1. bare Pt(111) vs. amorphous Si₃N₄, NH₂ and NH densities 4.3 and 4.3 nm⁻², initial uptake of MoF6 with no inhibitor, precursor supplied at 10 Pa: transition-state theory on optB88-vdW//r²SCAN+rVV10 (no better than guessing on published processes) (remark: r2SCAN+rVV10 missed its lab check on sticking probabilities; first steps on ideal surfaces, not a film's selectivity; one patch of a glass that a learned potential made; the limits are for a further step that takes 1 s or no time; the slab has a lower form; this approach missed its lab check on selectivity; uptake on Pt(111) may be too high) lower limit of log10 of the uptake rate on Pt(111) over that on Si3N4 (250 °C) -18.4, lower limit of log10 of the uptake rate on Pt(111) over that on Si3N4 (400 °C) -16.1, lower limit of log10 of the uptake rate on Pt(111) over that on Si3N4 (550 °C) -15.8, upper limit of log10 of the uptake rate on Pt(111) over that on Si3N4 (250 °C) -7.5, upper limit of log10 of the uptake rate on Pt(111) over that on Si3N4 (400 °C) -4.9, upper limit of log10 of the uptake rate on Pt(111) over that on Si3N4 (550 °C) -3.4